Computed values

Q: What does r2SCAN+rVV10 give for ZnGa2SiS6 in P6_3/mcm, No. 193?
A: The theoretical least direct gap is 0.51 eV.

Q: What does r2SCAN+U give for MnFeF6 in C2/c, No. 15?
A: The bulk modulus is 26 GPa.

Task: estimate the r2SCAN+rVV10 result for TiMoO4F2 in P1.
Answer: density 4.03 g/cm³, energy above competing phases 25 meV/atom and cohesive energy 5.83 eV/atom

Task: estimate the r2SCAN+rVV10 result for HgThMoSe6 in P1, No. 1.
Answer: density 6.84 g/cm³, energy above competing phases 70 meV/atom and cohesive energy 4.19 eV/atom

Q: What does r2SCAN+rVV10 give for YCoGaTe5 in P3m1?
A: The formation energy is -0.6 eV/atom.

Q: What does GGA-PBEsol give for LaFe2Si2 in I4/mmm, No. 139?
A: The volume is 16 Å³/atom.

Task: estimate the r²SCAN result for CaAgCuCl4 in P21/c.
Answer: formation energy -1.5 eV/atom

Q: What does r2SCAN+rVV10 give for CuCoIn2Se5 in P1?
A: The density is 5.93 g/cm³, the energy above competing phases is 44 meV/atom and the cohesive energy is 3.59 eV/atom.

Task: estimate the HSE06 result for B6S in R-3m.
Answer: theoretical band gap 2.1 eV

Q: What does r²SCAN give for SrAgNbO4 in Pc, No. 7?
A: The magnetic moment is 0.0 μB/atom.

Task: estimate the r²SCAN result for Nb5CuB3 in Cmcm, No. 63.
Answer: density 7.98 g/cm³, energy above competing phases 34 meV/atom, cohesive energy 6.63 eV/atom and states at Fermi level 0.34 per eV per atom

Q: What does r2SCAN+U give for BaNi2Cl6 in Pbcn?
A: The formation energy is -1.6 eV/atom.

Task: estimate the r²SCAN result for Mn3Zn2Ge5 in Amm2, No. 38.
Answer: largest atomic moment 3.95 μB, magnetisation 0.07 T, size of the spin polarisation at Fermi level 9 % and lead of parallel spins over the best other order -47 meV per magnetic atom

Q: What does r²SCAN give for Sc2CrMoN5 in P2/m, No. 10 (remark: the magnetic order is undecided)?
A: The largest atomic moment is 2.29 μB, the magnetisation is 0.00 T, the size of the spin polarisation at Fermi level is 0.00 % and the lead of parallel spins over the best other order is -74 meV per magnetic atom.

Q: What does r²SCAN give for K9Ti9SbTe17 in P3m1, No. 156?
A: The formation energy is -1.0 eV/atom.

Q: What does r²SCAN give for Ti4Fe4Rh3Sn4 in P-43m, No. 215?
A: The density is 8.41 g/cm³, the energy above competing phases is 39 meV/atom, the cohesive energy is 4.88 eV/atom and the states at Fermi level is 0.51 per eV per atom.

Task: estimate the r²SCAN result for Zr2Co3Al in R-3m, No. 166 (spin-unpolarized).
Answer: density 7.54 g/cm³, cohesive energy 5.16 eV/atom and states at Fermi level 0.804 per eV per atom

Q: What does r²SCAN give for La5V12Al14 in P-4m2?
A: The magnetic moment is 0.0 μB/atom.

Task: estimate the HSE06 result for FeRuO4 in Pnc2, No. 30.
Answer: theoretical band gap 1.4 eV

Task: estimate the r2SCAN+U result for KFe2OF5 in P4/mmm, No. 123.
Answer: net moment per magnetic atom with spins free to turn 0.00 μB

Q: What does r2SCAN+U give for Ga2CrO5 in P-1?
A: The formation energy is -2.0 eV/atom.

Task: estimate the r²SCAN result for ZnGa2S4 in P-42m, No. 111.
Answer: formation energy -0.9 eV/atom

Q: What does r²SCAN give for MgCo2Ga in Fm-3m, No. 225?
A: The largest atomic moment is 1.35 μB, the magnetisation is 0.00 T, the size of the spin polarisation at Fermi level is 0.00 % and the lead of parallel spins over the best other order is -44 meV per magnetic atom.

Q: What does r²SCAN give for La5Ni2As in Cc, No. 9?
A: The density is 6.67 g/cm³, the energy above competing phases is 91 meV/atom, the cohesive energy is 4.51 eV/atom and the states at Fermi level is 0.79 per eV per atom.